Computed values

At the DFT-r2SCAN level, NaBaRhH6 (space group F-43m) shows a calculated smallest direct gap of 3.39 eV. According to DFT-HSE06, K2Hg3Sn2F12 (space group #12) has a calculated smallest direct gap of 3.44 eV and a calculated band gap including spin-orbit coupling of 3.32 eV. At the DFT-r2SCAN level, Li2TiS2 (space group #164) shows a ρ of 2.67 g/cm^3, an energy above the lowest-energy combination of other phases of 145 meV per atom and a cohesion energy of 4.17 eV/atom. According to DFT-HSE06, Li2CeCl6 (space group #162) has a calculated smallest direct gap of 3.22 eV. According to DFT-PBE, BaTa3Te3 (space group P63/m) has a heat of formation of -0.59 eV/atom. At the DFT-HSE06 level, CaMg2GaN3 (space group P63/mmc) shows a calculated smallest direct gap of 1.14 eV. According to DFT-r2SCAN, MgIn2S4 (space group I-4) has a highest hole effective mass in any crystal direction of 1.60 m_0, a vertical energy spacing from the valence band edge to the next band below of 0.00 eV, a closest approach in energy of the next band to the lowest conduction band in the vicinity of the CBM of 1.36 eV and a closest approach in energy of the top valence band to the next lower band around the VBM of 0.00 eV. At the r²SCAN+D4 with independent particles and r²SCAN+D4's gap level, ZnZrN2 (space group #166) shows an ε∞ (IPA) of 8.49 and a spread in the absorption edge across light polarizations of 0.81 eV. According to r²SCAN+D4, Y4O5Cl2 (space group #166) has an average volume per atom of 16.6 Å³ per atom. According to r²SCAN+D4, Y2(CN2)3 (space group #12) has a ρ of 3.56 g/cm^3 and an energy above the lowest-energy combination of other phases of -222 meV per atom. According to DFT-r2SCAN, CdHfF6 (space group Fm-3m) has a high-frequency relative permittivity of 2.01, a lowest optical phonon frequency at Γ of -43 cm^-1 and a highest zone-centre phonon wavenumber with the longitudinal-optical (LO) correction of 667 cm^-1. According to r²SCAN+rVV10, OsPdAs4 (space group #43) has a ρ of 9.24 g/cm^3 and a cohesion energy of 4.52 eV/atom.